When NaSrP [P-62m] is calculated with DFT (PBE), the volume is 25.7 Å³ per atom. We ran DFT (PBEsol) on a (010)-oriented surface of ordered InBr₀.₅I₀.₅ [No. 38] (4.6 Å thick film) and found that its electron affinity is 3.45 eV. When AlSb [I-4m2] is calculated with DFT (PBEsol), the density of states within about 0.2 eV of the Fermi level is 0.388 states/eV per atom and the mean Fermi velocity is 11.66 10⁵ m/s. We ran r²SCAN+rVV10 on a sheet of Sb₂SeTe₂ [No. 160] (1 ML) (remark: doubtful) and found that its ionization potential is 5.02 eV.